Crystal & Space group & System & Functional & Remark & Result \\
\hline
amorphous form of In₂O₃ & - & metal with a share of the trapped electrons at an O vacancy holding one H (charge -1; with two electrons trapped on metals) & LAK ΔSCF on r²SCAN geometries & not checked against measurements; a learned potential made the glass; most sites may ionize in a larger cell; some sites aren't minima in HSE06; some sites include a lasting rearrangement of the glass; most sites are probably less stable than at charge +1 & dispersion (1 s.d.) of indium 3d core-level shifts among the 17 such sites occupied by indium 0.24 eV \\
the reaction O2* → 2 O* on Rh(111) precovered with 1.9 (MeCp) per nm² & - & 1.57 nm² cell & optB88-vdW//rev-vdW-DF2 & the same calculation in rev-vdW-DF2 missed its lab check on clean surfaces' barriers; any barrier to entering the layer is left out & transition-state energy relative to the gas-phase reactant -1.91 eV \\
N replacing O near the interface of an amorphous HfO₂ layer on amorphous InGa₃Zn₂O₈ & - & site in the amorphous InGa₃Zn₂O₈ film, 1.5 Å off interface 1, bonds to 2 gallium and 1 hafnium & HISS & one site in one model; one charge is only metastable; the glass itself may hold the carrier; includes a wider rearrangement of the stack; not converged with the cell's size; the same calculation in HSE06 missed its lab check & +1/0 trap level above the valence band edge of amorphous InGa₃Zn₂O₈ 3.86 eV \\
(100)-oriented aluminum with 0.8 × 10¹⁴ oxygen atoms/cm² added to its bare surface & - & recoil ejection of O from the surface, T = 0 K, cell area A = 1.27 nm², E_recoil = 9.129 eV, outward and ⊥ surface, outermost O bound to 3 substrate Al atoms, single trajectory & r²SCAN molecular dynamics & - & O rise (t = 61.21 fs) 3.52 angstrom \\
AlH(CH₃)Cl* → AlHCl* + CH₃* on Al/Ru-terminated RuAl(110) & - & - & harmonic transition-state theory on rev-vdW-DF2 & this method missed its lab check on barriers; only an estimate, as no saddle converged & log10 of the forward rate constant in s⁻¹ at 200 °C 9.3; log10 of the forward rate constant in s⁻¹ at 300 °C 9.8; log10 of the forward rate constant in s⁻¹ at 400 °C 10.1; log10 of the site-normalized backward rate constant in s⁻¹ at unit coverages, 300 °C 8.9; log10 of the probability of reaction per surface impingement from the gas at 300 °C 0.0 \\
a-In–Ga–Zn–O with cation ratio In:Ga:Zn = 5:1:3 & - & In atom (bonded to 6 O; 3.32 Å from the defect) at interstitial H (charge -1; as H on metal; nearest metals Zn at 1.7 Å, In at 1.9 Å, Zn at 2.6 Å, In at 3.2 Å and In at 3.3 Å) & r²SCAN & not checked against measurements; a learned potential made the glass; usually not the lowest form at this charge; includes a lasting rearrangement of the glass; without the cell's charged background, about 0.2 eV higher per unit of positive charge; with the core hole its sign may differ & initial-state In 1s binding energy relative to the average for indium in the defect-free film -0.31 eV; initial-state ΔBE(In 1s) vs. the same atom without the defect -0.23 eV \\
tetragonal strontium titanium trioxide & - & Ir dopant on a Ti site (Ir_{Ti}), charge +2, spin 3/2, about C1 symmetry, nucleus: O with 1 Ir at 1.89 Å, 1 Ti at 2.13 Å and 2 Sr at 2.72 to 2.76 Å, 1.89 Å from the atom with the most spin & HSE06 & some of the distortion may be the host's own & Np↑ − Np↓ in the atom's PAW sphere 0.182 electrons \\
amorphous GeS₂ network & - & one Kr atom, lowest-energy site in one cell, centered 3.7 Å from the nearest atom of the pristine glass, shortest contact Kr–S 3.71 Å & r²SCAN+rVV10 & not checked against measurements; a learned potential made the glass & dissolution energy (referenced to the free gas, negative if favorable) -0.33 eV; ZPE correction to the solution energy 0.00 eV \\
a-In–Ga–Zn–O with cation ratio In:Ga:Zn = 1:3:6 & - & O atom (bonded to 1 Ga and 3 Zn at 1.82 to 2.04 Å), pristine, quenched model 6 & r²SCAN with semicore states & such values missed their lab check; a learned potential made the glass & nuclear quadrupole coupling constant C_Q of ¹⁷O -3.11 MHz \\
aqueous Si–N bond cleavage in Si(NHSiH₃)₂(NH₂)-NH₂ (Si3N4 cluster model) by H2O with the assistance of NH₃ & - & 1 M etchant, 3 more waters treated explicitly, associative channel & ωB97M-V/SMD//B3LYP-D4 & this method missed its lab check & E_elec(PC) rel. to isolated reactants -89.3 kJ mol⁻¹ \\
product complex of the gas-phase ligand exchange Sc(Me-amd)Cp2 + SiH2Cl2 → ScCp2Cl + SiH2ClN(C(CH3)(NCH3))(CH3) & - & singlet; Me-amd: N,N'-dimethylacetamidinate & ωB97X-D3(BJ) & - & Sc-N internuclear distance for the bond broken in going from reactants to products 2.35 angstrom; Mayer bond order of the reaction's scissile Sc–N bond 0.36; Si-Cl internuclear distance for the bond broken in going from reactants to products 2.81 angstrom; Mayer bond order of the reaction's scissile Si–Cl bond 0.23; Sc-Cl internuclear distance for the bond formed in going from reactants to products 2.46 angstrom; Mayer bond order of the Sc–Cl bond formed in the reaction 0.78 \\
gaseous Hf(NMe2)3(OAc)⁺ & - & doublet, cation of: (acetato)tris(dimethylamido)hafnium & ωB97X-D3(BJ) & - & narrowest N–Hf–O angle 83 deg; largest N–Hf–O bond angle 143 deg; angle O-Hf-O 60 deg \\
one Ne atom on free-standing monolayer h-BN with a 16-atom hole (four rings, fused as in pyrene) whose 10 rim atoms each carry one H & - & the relaxed defect's two sides differ, and one is called the upper, in its physisorption well on the way in from above & r²SCAN+rVV10 & - & perpendicular height above the median plane of the sheet -0.19 angstrom; distance to the defect center projected onto the sheet plane 1.00 angstrom; Bader charge on Ne -0.01 e; nearest-neighbor distance from guest Ne to sheet H 2.67 angstrom; maximum atomic displacement Δr_max within the membrane 0.04 angstrom; net spin moment 0.00 Bohr magnetons \\
ZrSiO4 & I41/amd & Li on Zr's site & DD-RSH-CAM & - & Li–O nearest-neighbour bond length for charge -1 1.97 angstrom; Li off-site displacement, q = -1 0.42 angstrom; Li–O nearest-neighbour bond length for charge -3 2.19 angstrom; Li off-site displacement, q = -3 0.03 angstrom \\
fluorinated monoclinic HfO2(-111), with 18.3 F per nm² & - & etch step *HfF4 + *O + HF(g) + HF(g) → *HfF4-F + *O-H + HF(g) (HF splitting its H-F bond over HfF4 and O, with a second HF as the proton's relay), at a site where one Hf atom starts bonded to O at 1.96, O at 1.98, O at 2.22, F at 2.01, F at 2.05, F at 2.14, F at 2.34 Å, 1.31 nm² cell & r²SCAN+rVV10 & the surface is metastable, as it has a lower form & ΔZPE of activation from the adsorbed state -0.07 eV; ZPE correction to the transition-state energy (vs. separated reactants) 0.09 eV; zero-point contribution to E_coads of both molecules before reaction 0.16 eV; ZPE correction to the reaction energy (separated reactants → separated products) 0.11 eV \\
(10-10)-oriented GaN with an otherwise clean surface and +1.5% in-plane biaxial strain & - & reaction NH3(g) + CH3* → NH2* + CH4(g) (exchange with a surface group; the molecule's H atom bonds to the surface group's C atom, and the rest of the molecule stays on the surface) at a surface Ga atom, H on an adjacent N, 1.35 nm² surface cell & HSE06-D3(BJ)//r²SCAN+rVV10 & not checked against measurements & activation barrier relative to the adsorbed state 1.66 eV; ΔE‡ measured from the infinitely separated reactants 0.04 eV; Eb,rev referenced to the adsorbed products 0.25 eV \\
rutile TiO2 & P42/mnm & Y on Ti's site, charge 0, spin 1/2, about C1 symmetry, nucleus: Y with 6 O at 2.15 to 2.20 Å, part of the defect, 3.52 Å from the atom with the most spin & DD-PBE0 on HSE06 geometries & the isotropic part lacks core polarization & A_iso(⁸⁹Y) 0.34 MHz; axial component b of the ⁸⁹Y hyperfine tensor (where A∥ = a + 2b) -0.05 MHz \\
the third transition state in the aqueous cleavage of the Si-N bond of Si(NHSiH3)F2-NHSiH3 (a cluster model of silicon nitride) by HO2⁻ (keeping its O-O bond) & - & 3 further explicit waters, etchant at 1 mol/L, associative path; at this point: Si-N breaks & ωB97M-V/SMD//B3LYP-D4 & - & WBI(Si–N_leaving) 0.19; IAO atomic charge at the Si centre 1.93 e; IAO-derived partial atomic charge on the N being displaced -0.99 e \\
α-cristobalite SiO2(101) with 4.9 single silanols per nm² & - & one impact of a neutral 50 eV Ar atom, incident along the normal, aimed at a point 0.1 Å from the highest Si atom, on a line that passes 0.87 Å from O at the top and 1.68 Å from H 0.1 Å above the top, slab at 0 K, depths below the host's highest atom, negative above it & r²SCAN molecular dynamics & one trajectory, not a mean & kinetic energy (KE) of the bombarding particle after 0.8 fs 50.00 eV; kinetic energy (KE) of the bombarding particle after 5 fs 49.83 eV; kinetic energy (KE) of the bombarding particle after 9.2 fs 48.29 eV; kinetic energy (KE) of the bombarding particle after 13.4 fs 40.63 eV; kinetic energy (KE) of the bombarding particle after 19 fs 27.40 eV; kinetic energy (KE) of the bombarding particle after 25.6 fs 15.98 eV \\
shorted FeCAP made of (001)-oriented Pca21 HfO₂ and Mo(110) electrodes & - & 8 cation planes thick, bcc Mo strained to fit the film, abrupt single-domain model, polarization counted from cubic fluorite, with 1/2 O removed and 1/2 N added for each outermost cation at its top interface, polarized away from the top interface & PBEsol on r²SCAN+rVV10 geometries & not checked against measurements & change in electron barrier height at the top interface relative to the stoichiometric interface 0.15 eV \\
Au/Pt(111) (single adatom, 3% biaxial compression) & - & - & transition-state theory on RPBE & not checked against measurements; the adatom is partly embedded, or the surface buckles under it; probably depends on the cell's size; the prefactor is assumed, and may be tenfold off; only a scale, as the barrier is under 3 kT & single-path hopping rate in the most favourable direction at 250 °C 7e+11 s⁻¹; single-path hopping rate in the most favourable direction at 400 °C 1.7e+12 s⁻¹ \\
(10-10)-oriented ruthenium with 13.1 × 10¹⁴ oxygen atoms/cm² added to its bare surface & - & recoil ejection of RuO from the surface, collective kick of the RuO unit (shared ligands in) along the surface normal, outward, 8 Ru–Ru, 2 Ru–O and 2 O–Ru bonds to the surface, Ru at −1.59 Å relative to the highest atom, 0.92 nm² cell, 0 K, one 10.74 eV trajectory & r²SCAN molecular dynamics & - & magnetic moment summed over the atomic spheres of the RuO at 13.91 fs 0.00 Bohr magnetons; magnetic moment summed over the atomic spheres of the RuO at 27.79 fs 1.32 Bohr magnetons; magnetic moment summed over the atomic spheres of the RuO at 42.79 fs 1.38 Bohr magnetons; magnetic moment summed over the atomic spheres of the RuO at 59.58 fs 1.74 Bohr magnetons; magnetic moment summed over the atomic spheres of the RuO at 80.44 fs 2.44 Bohr magnetons; magnetic moment summed over the atomic spheres of the RuO at 107.44 fs 3.23 Bohr magnetons \\
germanium (100) surface in the 2×1 reconstruction with one bromine atom at each end of every dimer & - & etch step (*Ge)2(*GeBr)GeBr + F2(g) → (*Ge)2GeBrF + *GeBrF (F2 breaking the Ge-Ge dimer bond), lateral cell size: 1.28 nm² & HSE06-D3(BJ)//r²SCAN+rVV10 & its k-points omit Γ, so the gap may be too wide & calculated pre-reaction bandgap of the thin slab with surface states 1.64 eV; E_HOMO (slab, before reaction, vs. vacuum) -6.29 eV; position of the slab's lowest empty level prior to reaction, with the vacuum level set to zero -4.66 eV; calculated Eg (thin slab with surface states, after the step, any gaseous product desorbed) 1.62 eV; highest occupied energy level of the slab relative to vacuum after the reaction step and removal of any gaseous product -6.34 eV; position of the slab's lowest empty electronic level after the step and loss of any gaseous product (vacuum level set to zero) -4.72 eV \\
cubic zinc monosulfide & - & Si dopant on a S site (Si_{S}) & r²SCAN with HSE06 band edges & may be too deep; the host's gap may be too narrow & trap level Et − Ev (+2/+1) 0.62 eV; trap depth Ec − Et (+2/+1) 2.75 eV; trap level Et − Ev (+1/0) 1.03 eV; trap depth Ec − Et (+1/0) 2.34 eV \\
β-ZrF₄(100) surface & - & ligand transfer F* + Al(C2H5)3 → C2H5* + AlF(C2H5)2, which hands C2H5 to a top Zr atom (originally bonded to 6 F), in-plane supercell area: 1.54 nm2 & r²SCAN+rVV10 & this method missed its lab check on barriers; a higher saddle may lie on the way; a lower path may exist & activation barrier relative to the adsorbed state 0.07 eV; relative energy of the transition state, with the separated reactants as zero -0.98 eV; reverse barrier height referenced to the adsorbed products 0.94 eV \\
a-GaZnO (Ga:Zn = 1:5) & - & O atom (bonded to 2 Ga and 1 Zn; 3.11 Å from the defect) at interstitial H (charge -1; as H on metal; nearest metals Zn at 1.6 Å, Zn at 1.7 Å, Zn at 2.5 Å, Zn at 3.0 Å and Ga at 3.0 Å) & HSE06 on r²SCAN geometries & such values missed their lab check; a learned potential made the glass; usually not the lowest form at this charge; includes a lasting rearrangement of the glass & nuclear quadrupole coupling constant C_Q of ¹⁷O 5.19 MHz \\
free-standing (100) slab of antipolar orthorhombic (Pbca) ZrO₂ with 7 cation layers & - & indexing cell: 10.1 × 5.3 × 5.1 Å, adsorbates: none & r²SCAN on r²SCAN+rVV10 geometries & not checked against measurements & magnitude of the vacuum-level step across the film 0.18 eV \\
hexagonal lanthanum sesquioxide & #164 & Ni dopant on a La site (Ni_{La}), charge +1, spin 2, about Cs symmetry, nucleus: O with 1 Ni at 1.86 Å and 3 La at 2.52 to 2.67 Å, 1.86 Å from the atom with the most spin, mean of 2 alike & DD-PBE0 on HSE06 geometries & a lower, rearranged state exists & ¹⁷O A_iso -12.9 MHz; ¹⁷O anisotropic hfi parameter (A∥ − a)/2 3.97 MHz; ¹⁷O quadrupolar coupling constant CQ -3.43 MHz; atomic spin population (Voronoi partitioning) 0.280 electrons \\
zinc blende GeSi & - & Au dopant on a Ge site (Au_{Ge}), modeled as ordered, charge state q = +1, no phonon scattering by electrons or holes & PBEsol (partly with r²SCAN force constants) + T-matrix and Boltzmann transport & the same calculation in r2SCAN missed its lab check on dopants that give free carriers; rough, as its electronic state depends on the k-points; the real, disordered material conducts heat much less well; the force constants are rough & defect concentration giving ΔκL/κL,0 = −10% at 300 K 4.2e+17 cm^-3; defect concentration giving ΔκL/κL,0 = −50% at 300 K 1e+19 cm^-3 \\
HfZrO4 & Pc & La on Zr's site next to N on O's site, polar orthorhombic phase, Hf and Zr in alternate (001) planes, charge +2, on the O site with 2 Hf at 2.04 to 2.13 Å and 1 Zr at 2.17 Å, atom: N with 2 O at 1.47 to 1.48 Å, 2 Hf at 2.12 to 2.28 Å and 1 La at 3.20 Å, part of the defect & r²SCAN ΔSCF & such values missed their lab check & N 1s core-level binding energy shift relative to substitutional N on the O site in charge state -1 6.25 eV; initial-state N 1s binding-energy shift with respect to the N_O defect with charge -1 5.60 eV; final-state contribution to the N 1s core-level shift relative to N on the O site in charge state -1 0.65 eV \\
gas-phase ligand-exchange reaction SnH₃Cl + SiH₄ → SnH₄ + SiH₃Cl & - & - & PBE0-D3(BJ)//ωB97X-D3(BJ) & not checked against measurements & H(TS) − H(separated reactants) at 298 K on the singlet (S = 0) surface 141.7 kJ mol⁻¹ \\
H-capped diamond(111), each top C atom bonded to exactly one H & - & ordered monolayer of the alkyne C12H5F17 (C-H* + R-C≡CH → C-CH=CHR*, R = 1H,1H,2H,2H-perfluorodecyl) & r²SCAN+rVV10 on rev-vdW-DF2 geometries & not checked against measurements; a small difference, which magnifies errors & incremental reaction energy per added molecule (2.61 → 3.04 nm⁻², negative if exothermic) -3.2 eV; incremental reaction energy per added molecule (3.04 → 3.65 nm⁻², negative if exothermic) -2.0 eV \\